Relaxed structures from a DFT study of the reaction AsH3(g) + CH3* → AsH2* + CH4(g) (exchange with a surface group; the molecule's H atom bonds to the surface group's C atom, and the rest of the molecule stays on the surface) at a surface In atom on otherwise clean InP(111)A-2×2

They can include metastable forms and reference structures, such as a clean host or a free molecule. Learned potentials proposed many of the starting structures, and made any amorphous part.

A slab (AsCH16In45P48), relaxed in r2SCAN+rVV10 with the first 33 atoms held:
111
Lattice="14.4172 0 0 7.2086 12.4857 0 0 0 30" pbc="T T F"
H 7.209 0 6
H 3.604 2.081 6
H 10.813 2.081 6
H 14.417 4.162 6
H 3.604 6.243 6
H 10.813 6.243 6
H 7.209 8.324 6
H 10.813 10.405 6
H 18.022 10.405 6
P 0 0 7.43
P 7.209 0 7.43
P 3.604 2.081 7.43
P 10.813 2.081 7.43
P 7.209 4.162 7.43
P 14.417 4.162 7.43
P 3.604 6.243 7.43
P 10.813 6.243 7.43
P 7.209 8.324 7.43
P 14.417 8.324 7.43
P 10.813 10.405 7.43
P 18.022 10.405 7.43
In 2.403 0 8.28
In 9.611 0 8.28
In 6.007 2.081 8.28
In 13.216 2.081 8.28
In 2.403 4.162 8.28
In 9.611 4.162 8.28
In 6.007 6.243 8.28
In 13.216 6.243 8.28
In 9.611 8.324 8.28
In 16.82 8.324 8.28
In 6.007 10.405 8.28
In 13.216 10.405 8.28
P 2.459 -0.001 10.836
P 9.611 0 10.799
P 5.968 2.03 10.831
P 13.186 2.132 10.835
P 2.404 4.162 10.801
P 9.671 4.161 10.835
P 13.191 6.201 10.829
P 5.98 6.289 10.837
P 9.614 8.321 10.799
P 16.88 8.328 10.834
P 5.983 10.348 10.832
P 13.185 10.452 10.836
In 1.189 2.062 11.631
In 8.388 2.101 11.615
In 4.827 4.162 11.644
In 8.402 6.221 11.636
In 15.611 6.265 11.626
In 12.035 8.322 11.645
In 8.402 10.419 11.633
In 15.605 10.386 11.632
In 19.25 12.478 11.619
In 12.022 4.174 11.804
In 4.808 8.32 11.814
In 12.013 12.483 11.815
P 8.392 2.069 14.169
P 15.623 2.092 14.19
P 4.809 4.16 14.2
P 8.425 6.249 14.192
P 15.626 6.237 14.179
P 11.986 8.288 14.197
P 8.418 10.386 14.191
P 15.615 10.414 14.191
P 19.217 12.474 14.176
P 12.032 4.185 14.327
P 4.807 8.32 14.34
P 12.006 12.48 14.341
In 10.792 2.07 14.993
In 7.233 4.169 15.037
In 14.402 8.318 14.999
In 7.215 12.481 14.998
In 7.243 0.001 15.134
In 3.582 2.121 15.131
In 14.471 4.169 15.139
In 3.579 6.201 15.131
In 7.255 8.311 15.135
In 10.8 10.345 15.129
In 17.995 10.437 15.119
In 10.77 6.245 15.21
P 10.831 2.23 17.54
P 7.187 4.168 17.61
P 14.407 8.32 17.604
P 7.244 12.418 17.602
P 7.476 0.03 17.722
P 3.42 2.34 17.721
P 14.772 4.215 17.706
P 17.844 6.003 17.718
P 10.666 6.521 17.743
P 7.506 8.288 17.725
P 10.676 10.127 17.72
P 17.884 10.664 17.711
In 5.888 1.964 17.809
In 13.098 6.074 17.817
In 5.891 6.373 17.796
In 16.973 8.336 17.783
In 5.914 10.197 17.789
In 13.136 10.555 17.79
In 9.834 12.466 17.78
In 13.321 2.191 17.938
H 10.344 0.998 18.045
In 9.629 4.333 18.528
C 9.561 4.017 20.686
As 13.337 2.123 20.859
H 9.151 3.03 20.906
H 10.564 4.091 21.109
H 8.933 4.777 21.153
H 14.679 1.845 21.484
H 13.061 3.38 21.642
H 12.549 1.2 21.754

A slab (AsCH16In45P48), relaxed in r2SCAN+rVV10 with the first 33 atoms held:
111
Lattice="14.4172 0 0 7.2086 12.4857 0 0 0 30" pbc="T T F"
H 7.209 0 6
H 3.604 2.081 6
H 10.813 2.081 6
H 14.417 4.162 6
H 3.604 6.243 6
H 10.813 6.243 6
H 7.209 8.324 6
H 10.813 10.405 6
H 18.022 10.405 6
P 0 0 7.43
P 7.209 0 7.43
P 3.604 2.081 7.43
P 10.813 2.081 7.43
P 7.209 4.162 7.43
P 14.417 4.162 7.43
P 3.604 6.243 7.43
P 10.813 6.243 7.43
P 7.209 8.324 7.43
P 14.417 8.324 7.43
P 10.813 10.405 7.43
P 18.022 10.405 7.43
In 2.403 0 8.28
In 9.611 0 8.28
In 6.007 2.081 8.28
In 13.216 2.081 8.28
In 2.403 4.162 8.28
In 9.611 4.162 8.28
In 6.007 6.243 8.28
In 13.216 6.243 8.28
In 9.611 8.324 8.28
In 16.82 8.324 8.28
In 6.007 10.405 8.28
In 13.216 10.405 8.28
P 5.967 2.03 10.833
P 13.182 2.131 10.834
P 2.401 4.161 10.799
P 9.667 4.159 10.835
P 13.188 6.202 10.831
P 5.978 6.288 10.836
P 9.611 8.322 10.799
P 16.877 8.326 10.835
P 5.979 10.349 10.834
P 13.181 10.451 10.836
P 9.668 12.483 10.836
P 16.816 12.484 10.799
In 8.386 2.098 11.621
In 15.603 2.059 11.625
In 4.824 4.162 11.643
In 8.4 6.222 11.635
In 15.607 6.263 11.627
In 12.031 8.323 11.647
In 8.398 10.42 11.632
In 15.601 10.384 11.634
In 19.245 12.479 11.621
In 12.017 4.173 11.802
In 4.805 8.318 11.814
In 12.012 12.481 11.819
P 1.209 2.087 14.181
P 8.387 2.064 14.177
P 4.804 4.158 14.197
P 8.422 6.25 14.187
P 15.626 6.24 14.182
P 11.981 8.288 14.2
P 8.418 10.383 14.191
P 15.608 10.415 14.191
P 19.21 12.476 14.18
P 12.029 4.185 14.326
P 4.804 8.318 14.341
P 12.007 12.477 14.344
In 10.785 2.074 15.002
In 7.228 4.169 15.029
In 14.397 8.321 15.001
In 7.213 12.478 14.987
In 3.586 2.116 15.135
In 14.473 4.165 15.12
In 3.58 6.196 15.136
In 7.251 8.31 15.134
In 10.798 10.347 15.136
In 17.987 10.434 15.117
In 10.765 6.245 15.21
In 14.445 12.484 15.157
P 10.835 2.232 17.567
P 7.186 4.176 17.589
P 14.401 8.315 17.606
P 7.241 12.416 17.604
P 7.478 0.019 17.73
P 3.415 2.345 17.704
P 14.779 4.206 17.705
P 17.846 6.006 17.725
P 10.669 6.517 17.745
P 7.504 8.297 17.723
P 10.669 10.132 17.727
P 17.873 10.665 17.707
In 13.334 2.19 17.803
In 13.099 6.065 17.816
In 5.895 6.378 17.793
In 16.965 8.337 17.785
In 5.9 10.196 17.786
In 13.131 10.554 17.8
In 9.837 12.477 17.781
In 5.896 1.967 17.928
H 10.383 0.972 18.039
In 9.609 4.347 18.54
C 9.483 4.011 20.693
As 5.669 2.543 20.818
H 9.186 2.98 20.883
H 5.006 3.89 20.948
H 8.75 4.688 21.132
H 10.452 4.192 21.161
H 4.675 1.817 21.692
H 6.695 2.768 21.903

A slab (AsCH16In45P48), relaxed in r2SCAN+rVV10 with the first 33 atoms held:
111
Lattice="14.4172 0 0 7.2086 12.4857 0 0 0 30" pbc="T T F"
H 7.209 0 6
H 3.604 2.081 6
H 10.813 2.081 6
H 14.417 4.162 6
H 3.604 6.243 6
H 10.813 6.243 6
H 7.209 8.324 6
H 10.813 10.405 6
H 18.022 10.405 6
P 0 0 7.43
P 7.209 0 7.43
P 3.604 2.081 7.43
P 10.813 2.081 7.43
P 7.209 4.162 7.43
P 14.417 4.162 7.43
P 3.604 6.243 7.43
P 10.813 6.243 7.43
P 7.209 8.324 7.43
P 14.417 8.324 7.43
P 10.813 10.405 7.43
P 18.022 10.405 7.43
In 2.403 0 8.28
In 9.611 0 8.28
In 6.007 2.081 8.28
In 13.216 2.081 8.28
In 2.403 4.162 8.28
In 9.611 4.162 8.28
In 6.007 6.243 8.28
In 13.216 6.243 8.28
In 9.611 8.324 8.28
In 16.82 8.324 8.28
In 6.007 10.405 8.28
In 13.216 10.405 8.28
P 9.609 0.001 10.8
P 5.97 2.033 10.832
P 13.186 2.131 10.834
P 2.404 4.162 10.8
P 9.668 4.161 10.836
P 13.189 6.202 10.829
P 5.978 6.291 10.835
P 9.611 8.322 10.799
P 16.879 8.328 10.836
P 5.979 10.35 10.833
P 13.183 10.452 10.835
P 9.668 12.484 10.836
In 1.189 2.061 11.629
In 8.388 2.101 11.623
In 4.827 4.164 11.643
In 8.399 6.223 11.635
In 15.609 6.264 11.626
In 12.033 8.324 11.646
In 8.398 10.42 11.632
In 15.603 10.387 11.633
In 19.247 12.481 11.622
In 4.806 -0.001 11.814
In 12.02 4.173 11.8
In 4.806 8.321 11.815
P 1.207 2.091 14.187
P 8.39 2.066 14.18
P 4.809 4.163 14.198
P 15.628 6.242 14.18
P 8.42 6.25 14.19
P 11.984 8.292 14.196
P 8.417 10.384 14.19
P 15.614 10.415 14.191
P 19.213 12.478 14.18
P 12.033 4.183 14.323
P 4.809 8.321 14.341
P 12.009 12.483 14.338
In 10.789 2.075 15.006
In 7.231 4.17 15.04
In 14.399 8.322 15.002
In 7.214 12.478 14.991
In 3.585 2.122 15.13
In 14.474 4.173 15.129
In 3.582 6.203 15.135
In 7.255 8.312 15.143
In 10.8 10.354 15.127
In 17.993 10.436 15.12
In 14.448 12.481 15.149
In 10.769 6.244 15.197
P 10.835 2.23 17.569
P 7.185 4.168 17.609
P 14.406 8.318 17.6
P 7.24 12.421 17.606
P 7.465 0.021 17.735
P 3.419 2.352 17.715
P 14.777 4.214 17.713
P 17.841 6.004 17.719
P 10.664 6.506 17.725
P 7.502 8.292 17.734
P 10.66 10.138 17.709
P 17.875 10.666 17.709
In 5.885 1.963 17.815
In 13.334 2.197 17.811
In 13.099 6.078 17.828
In 5.889 6.372 17.804
In 16.97 8.337 17.789
In 5.903 10.197 17.797
In 13.124 10.542 17.82
In 9.834 12.48 17.78
H 10.388 0.969 18.04
In 9.617 4.341 18.558
H 9.996 8.304 20.545
C 9.519 4.018 20.706
H 9.05 3.054 20.905
As 11.444 8.091 20.918
H 10.522 4.02 21.133
H 8.932 4.809 21.175
H 11.202 6.645 21.309
H 11.234 8.558 22.353

A slab (AsH12In45P48), relaxed in r2SCAN+rVV10 with the first 33 atoms held:
106
Lattice="14.4172 0 0 7.2086 12.4857 0 0 0 30" pbc="T T F"
H 7.209 0 6
H 3.604 2.081 6
H 10.813 2.081 6
H 14.417 4.162 6
H 3.604 6.243 6
H 10.813 6.243 6
H 7.209 8.324 6
H 10.813 10.405 6
H 18.022 10.405 6
P 0 0 7.43
P 7.209 0 7.43
P 3.604 2.081 7.43
P 10.813 2.081 7.43
P 7.209 4.162 7.43
P 14.417 4.162 7.43
P 3.604 6.243 7.43
P 10.813 6.243 7.43
P 7.209 8.324 7.43
P 14.417 8.324 7.43
P 10.813 10.405 7.43
P 18.022 10.405 7.43
In 2.403 0 8.28
In 9.611 0 8.28
In 6.007 2.081 8.28
In 13.216 2.081 8.28
In 2.403 4.162 8.28
In 9.611 4.162 8.28
In 6.007 6.243 8.28
In 13.216 6.243 8.28
In 9.611 8.324 8.28
In 16.82 8.324 8.28
In 6.007 10.405 8.28
In 13.216 10.405 8.28
P 2.459 0.002 10.836
P 9.607 0.001 10.801
P 5.969 2.037 10.833
P 13.187 2.134 10.834
P 9.671 4.162 10.835
P 16.819 4.165 10.799
P 13.19 6.203 10.83
P 5.976 6.297 10.837
P 9.608 8.328 10.8
P 16.875 8.322 10.837
P 5.979 10.354 10.832
P 13.186 10.459 10.835
In 8.388 2.103 11.62
In 15.608 2.065 11.636
In 4.825 4.168 11.637
In 8.398 6.225 11.626
In 15.606 6.26 11.644
In 12.034 8.329 11.629
In 8.398 10.427 11.64
In 15.606 10.383 11.634
In 19.247 12.484 11.617
In 4.804 0.002 11.815
In 12.023 4.174 11.803
In 19.219 8.327 11.817
P 8.408 2.074 14.179
P 15.62 2.101 14.19
P 4.78 4.163 14.195
P 15.603 6.205 14.195
P 8.413 6.255 14.185
P 12.005 8.334 14.183
P 8.409 10.408 14.194
P 15.627 10.408 14.191
P 19.22 12.466 14.173
P 4.806 0.005 14.339
P 12.027 4.193 14.326
P 4.808 8.317 14.342
In 14.416 0.025 15.03
In 10.819 2.06 15.002
In 7.196 4.166 14.996
In 14.421 8.309 15.005
In 3.57 2.113 15.142
In 17.976 6.21 15.133
In 10.789 6.298 15.128
In 7.258 8.33 15.136
In 10.788 10.372 15.133
In 18.005 10.432 15.136
In 14.462 12.484 15.123
In 14.443 4.131 15.208
P 10.924 2.187 17.564
P 7.123 4.165 17.61
P 14.413 8.313 17.604
P 7.226 12.473 17.598
P 7.508 0.005 17.711
P 3.432 2.323 17.73
P 14.734 4.181 17.742
P 17.85 5.999 17.726
P 10.671 6.586 17.709
P 7.527 8.306 17.721
P 10.688 10.135 17.715
P 17.91 10.66 17.722
In 5.879 1.887 17.798
In 9.636 4.332 17.815
In 13.12 6.055 17.828
In 5.877 6.444 17.795
In 16.988 8.34 17.804
In 5.962 10.251 17.817
In 13.148 10.541 17.787
In 9.783 12.456 17.806
H 10.084 1.152 18.046
In 13.366 2.18 18.519
H 12.504 0.547 20.936
As 13.021 1.968 21.117
H 14.443 1.459 21.29
